| Compound | Symmetry | Case | Functional | Remark | Defect formation energy [eV] |
|---|---|---|---|---|---|
| byströmite (MgSb$_{2}$O$_{6}$) | - | neutral V$_{\mathrm{Mg}}$, 36-atom cell, from the pure elements | DFT-PBEsol | - | 9.9 |
| L12 TiPd$_{3}$ | Pm$\bar{3}$m, #221 | neutral V$_{\mathrm{Pd}}$, 32-atom cell, Ti-rich | SevenNet-0 (machine-learned potential) | - | 0.6 |
| GaAlO$_{3}$ (gallium aluminum oxide) | Cm, #8 | neutral V$_{\mathrm{Al}}$ (6-fold site), 30-atom cell, from the pure elements | PET-OMat-S (machine-learned potential) | - | 12.0 |
| CdHgSeTe | Pmm2 | neutral Te-on-Hg antisite, 32-atom cell, from the pure elements | DFT (LDA) | - | 1.9 |
| chalcopyrite CuGaSe$_{2}$ | - | neutral Cu$_{\mathrm{Se}}$, 32-atom cell, from the pure elements | DFT-PBE | - | 2.8 |
| ordered Ge$_{0.75}$Si$_{0.25}$ | P$\bar{1}$, #2 | neutral Ge$_{\mathrm{i}}$, 32-atom cell, Ge-rich | DFT (LDA) | doubtful | 3.4 |
| BN | P$\bar{6}$m2, #187 | neutral V$_{\mathrm{N}}$ (site 2 of 2), 48-atom cell, B-rich | MACE-MPA-0 (machine-learned potential) | doubtful: it includes the strain energy of another functional's geometry | 3.8 |
| LuIn$_{2}$GaO$_{6}$ (lutetium indium gallium oxide) | R3, #146 | neutral V$_{\mathrm{Ga}}$, 40-atom cell, from the pure elements | PBE+D4 | doubtful: it includes the strain energy of another functional's geometry | 9.6 |
| intermetallic YGa$_{2}$ | P6/mmm, #191 | neutral Ga$_{\mathrm{Y}}$, 24-atom cell, Ga-rich | DFT (r2SCAN) | - | 1.7 |
| KMo2AgC2 | P-6m2 | neutral C vacancy, 24-atom cell, from the pure elements | DFT (LDA) | doubtful: it includes the strain energy of another functional's geometry | 1.0 |
| Ti4TeS3 | P-6m2 | neutral S vacancy (site 1 of 2), 32-atom cell, from the pure elements | SCAN | doubtful: it includes the strain energy of another functional's geometry | 4.6 |
| ordered MoSe$_{1.75}$Te$_{0.25}$ | P3m1, #156 | neutral V$_{\mathrm{Se}}$ (site 5 of 7), 36-atom cell, from the pure elements | DFT (LDA) | doubtful: it includes the strain energy of another functional's geometry | 3.1 |
| orthorhombic SnSe | Pnma, #62 | neutral V$_{\mathrm{Se}}$, 32-atom cell, Se-rich | rVV10 | - | 2.1 |
| GeSi$_{2}$N$_{4}$ | Imma, #74 | neutral Si$_{\mathrm{Ge}}$, 28-atom cell, from the pure elements | DFT (LDA) | doubtful: it includes the strain energy of another functional's geometry | -2.6 |
| ordered Ge$_{0.5}$Si$_{2.5}$N$_{4}$ | I$\bar{4}$, #82 | neutral V$_{\mathrm{Si}}$ (site 2 of 2), 28-atom cell, from the pure elements | DFT-PBEsol | - | 10.5 |
| ordered Cd$_{0.75}$Zn$_{0.25}$S | P1, #1 | neutral Li$_{\mathrm{i}}$, 32-atom cell, from the pure elements | TPSS | doubtful: it includes the strain energy of another functional's geometry | 0.4 |
| K2TaNbO6 | P4/mmm | neutral K vacancy, 30-atom cell, from the pure elements | SevenNet-l3i5+D3(BJ) (machine-learned potential) | - | 4.6 |
| ordered Ga$_{0.5}$Al$_{0.5}$N | P3m1, #156 | neutral Ga$_{\mathrm{Al}}$, under -2% of biaxial strain in the (0001) plane, 36-atom cell, from the pure elements | PBE+D3 | doubtful: it includes the strain energy of another functional's geometry | 2.0 |
| ordered Sc$_{0.75}$In$_{0.25}$N | Pm$\bar{3}$m, #221 | neutral V$_{\mathrm{Sc}}$, 32-atom cell, from the pure elements | DFT (r2SCAN) | - | 9.6 |
| GaAl5N6 | P31m | neutral Ga-on-N antisite (site 1 of 3), 36-atom cell, from the pure elements | DFT (LDA) | doubtful: it includes the strain energy of another functional's geometry | 9.7 |
| Y2TaNbO8 | C2 | neutral O interstitial, 24-atom cell, from the pure elements | DFT (r2SCAN) | - | 1.5 |
| InGaSeTe | R3m, #160 | neutral V$_{\mathrm{Te}}$, under +1% of biaxial strain in the (0001) plane (on the ordered crystal's own axes), 28-atom cell, from the pure elements | MACE-MPA-0+D3(BJ) (machine-learned potential) | - | 1.4 |
| HfZr$_{4}$C$_{2}$N$_{3}$ | C2/m, #12 | neutral V$_{\mathrm{Zr}}$ (site 2 of 2), 30-atom cell, from the pure elements | DFT-PBE | - | 5.7 |
| TiNbN$_{2}$ (titanium niobium nitride) | I4$_{1}$/amd, #141 | neutral V$_{\mathrm{N}}$, 32-atom cell, from the pure elements | DFT (r2SCAN) | - | 2.2 |
| SnGe3 | P3m1 | neutral Ge interstitial, 36-atom cell, Sn-rich | revTPSS | doubtful: it includes the strain energy of another functional's geometry | 0.3 |
| Hf$_{2}$ZrTiO$_{8}$ (hafnium zirconium titanium oxide) | Pm, #6 | neutral V$_{\mathrm{O}}$ (next to 3 Hf and 1 Zr), 24-atom cell, from the pure elements | DFT-PBEsol | - | 6.3 |
| hexagonal H$_{2}$CdO$_{2}$ | - | neutral Cd$_{\mathrm{i}}$, under +1% of biaxial strain in the (0001) plane (on the ordered crystal's own axes), 45-atom cell, from the pure elements | PBE+D3(BJ) | - | 2.1 |
| zinc-blende AlP | F-43m | neutral Al vacancy, 32-atom cell, P-rich | PET-OMat-S (machine-learned potential) | - | 4.0 |
| WGeSi | C2/m, #12 | neutral Si$_{\mathrm{Ge}}$, 36-atom cell, from the pure elements | DFT-PBEsol | - | -0.6 |
| GeAsSe | - | neutral Se-on-Ge antisite (site 1 of 2) in a sheet, 24-atom cell, from the pure elements | DFT-PBEsol | doubtful: it includes the strain energy of another functional's geometry | 1.8 |
| HfZrCN | P3m1 | neutral Hf vacancy, 36-atom cell, from the pure elements | DFT-PBEsol | - | 6.8 |
| HfTiGe$_{2}$Si$_{2}$ | F222, #22 | neutral C$_{\mathrm{i}}$, 36-atom cell, from the pure elements | DFT-PBEsol | - | 1.6 |